Within r²SCAN+D3(BJ), TiSn3S5Se3 (space group P1) is found to have a unit cell dimension a of 3.659 Å, a unit-cell edge length b of 6.399 Å and a c-axis length of 12.54 Å. The Br$_{Se}$ defect (site 3 of 3) in S$_{7}$Se$_{3}$W$_{5}$ (space group Cm) (on 1 of 9 sublattice sites) was studied in r²SCAN+D3(BJ), where its unit cell dimension a equals 12.79 Å, its unit-cell edge length b equals 3.207 Å, its c-axis length equals 14.50 Å, its mean dopant–neighbour distance over the 3 closest atoms equals 2.635 Å and its relative change in volume per atom equals -0.025 %. Within r²SCAN, BaRh$_{2}$Zn (space group R$\bar{3}$m) is found to have a unit cell dimension a of 4.450 Å and a c-axis length of 16.46 Å. Within r²SCAN, the Y$_{Lu}$ defect in La$_{2}$LuO$_{6}$Sc (space group P$\bar{6}$m2) (on 1 of 4 sublattice sites) is found to have a unit cell dimension a of 3.793 Å, a c-axis length of 12.59 Å, a mean dopant–neighbour distance over the 5 closest atoms of 2.215 Å and a relative change in volume per atom of 0.473 %. N$_{4}$NbTaV$_{2}$ (space group P$\bar{6}$m2) was studied in r²SCAN, where its unit cell dimension a equals 2.876 Å and its c-axis length equals 10.74 Å. InP (space group P42/mnm) was studied in r²SCAN, where its unit cell dimension a equals 7.201 Å, its c-axis length equals 4.184 Å, its density equals 4.463 g/cm³, its average nearest-neighbor distance equals 2.536 Å and its avg. distance from P to its 4 NNs equals 2.562 Å. As measured, InP (cubic, F-43m) has a density of 4.79 g/cm³. Within r²SCAN, Cd$_{4}$HgSe$_{8}$Zn$_{3}$ (space group P3m1) is found to have a unit cell dimension a of 4.201 Å and a c-axis length of 27.83 Å. Within r²SCAN, Au substituting for Ag (10-fold site) in Ag3Sn4 (space group P-1) (1 in 15) is found to have a unit cell dimension a of 4.438 Å, a unit-cell edge length b of 5.857 Å, a c-axis length of 6.980 Å, a mean dopant–neighbour distance over the 10 closest atoms of 2.959 Å and a relative change in volume per atom of -0.044 %. Within r²SCAN, the Bi$_{Ge}$ defect in CaGeO$_{5}$Ti (space group C2/c) (on 1 of 4 sublattice sites) is found to have a unit cell dimension a of 6.600 Å, a unit-cell edge length b of 9.103 Å, a c-axis length of 7.203 Å, a mean dopant–neighbour distance over the 4 closest atoms of 2.090 Å and a relative change in volume per atom of 2.359 %. Within r²SCAN, AuLaSTe (space group Pbcm) is found to have a unit cell dimension a of 6.549 Å, a unit-cell edge length b of 7.749 Å and a c-axis length of 8.096 Å. The As$_{Ge}$ defect (site 6 of 6) in CGe$_{6}$Si$_{6}$Sn (space group Cm) (on 1 of 18 sublattice sites) was studied in r²SCAN, where its unit cell dimension a equals 16.62 Å, its unit-cell edge length b equals 3.881 Å, its c-axis length equals 9.444 Å, its mean dopant–neighbour distance over the 4 closest atoms equals 2.506 Å and its relative change in volume per atom equals -0.040 %. Within HSE06, ZnAlNO (space group Pca21) is found to have a unit cell dimension a of 5.485 Å, a unit-cell edge length b of 6.323 Å and a c-axis length of 5.097 Å.